First-principles data

When Sc2Bi2Sb2Te9 (Cm) is calculated with r2SCAN+rVV10, the calculated smallest direct gap is 0.871 eV.

We ran OFR2 on LiTiSi2O6 (C2/c) and found that its net moment is 0.10 μB/atom.

When the point defect Ga_{V} in wolframite-type indium orthovanadate (1 in 4) is calculated with HSE06, the substitution energy is 6.34 eV.

When Zr4InGe (P4/mcc) is calculated with r2SCAN, the lattice constant a is 6.787 Å and the lattice constant c is 5.593 Å.